Simulation summary

formula & space group & theory & remark & result \\
\hline
Cu2In2SO3 & No. 8 & SevenNet-0 (machine-learned potential) & without LO-TO splitting & highest zone-center phonon 556 cm-1 \\
NaFe2IO6 & No. 146 & HSE06 & - & volume 12.1 Å³/atom \\